Calculated properties

The reaction Si-O + NH3 → Si-NH2 + H-O of one molecule with one Si-O bond in amorphous-phase SiO2 (one typical bond, r = 1.61 Å, θ(Si–O–Si) = 158°, nearest neighbors of attacked Si: 4 O, of leaving O: 2 Si) was studied in r2SCAN+rVV10 (remark: a learned potential made the glass), where its ZPE correction to the TS energy (relative to the gas-phase molecule and the empty glass) equals 0.02 eV and its zero-point energy correction to the reaction energy (relative to the free gas and the empty glass) equals 0.09 eV.
The reaction Si-CH3 + H2 → Si-H + CH4 of one molecule with one Si-CH3 bond in amorphous hydrogenated silicon carbonitride (a-SiCN:H) containing 39 at.% hydrogen (Si36N22C28H54 model) (scission of one 1.85 Å bond chosen for its low-energy product, with 2 N and 2 C around the attacked silicon and 3 H and 1 Si around the leaving carbon, whose other bonds lie 108°, 110° and 114° from it) was studied in r2SCAN+rVV10 (remark: the glass is a bond-switching model; other bonds change too), where its ZPE correction to the TS energy (relative to the gas-phase molecule and the empty glass) equals 0.15 eV.
The reaction Al-O + HF → Al-F + H-O of one molecule with one Al-O bond in amorphous Al2O3 (at one 1.88 Å bond picked for a low transition state, with the attacked Al bonded to 5 O, and the leaving O to 3 Al at angles of 94° and 131° to the bond) was studied in r2SCAN+rVV10 (remark: a learned potential made the glass), where its ZPE correction to the TS energy (relative to the gas-phase molecule and the empty glass) equals 0.02 eV.
Within r2SCAN+rVV10, the reaction Si-C + H2O → Si-OH + H-C of one molecule with one Si-C bond in H-containing amorphous SiBCN (8 at.% H, simulated as Si28B24N54C8H10) (one representative site, d(Si–C) = 1.9 Å, attacked Si bound to 2 N + 2 C, leaving C to 2 B + 2 Si, ∠Si–C–X = 95°, 115°, 130°) (remark: the glass is a bond-switching model; other bonds change too; this glass's gap and easiest reactions may be those of defects; the attacked bond doesn't fully break) is found to have a ZPE correction to the TS energy (relative to the gas-phase molecule and the empty glass) of 0.00 eV and a zero-point energy correction to the reaction energy (relative to the free gas and the empty glass) of 0.10 eV.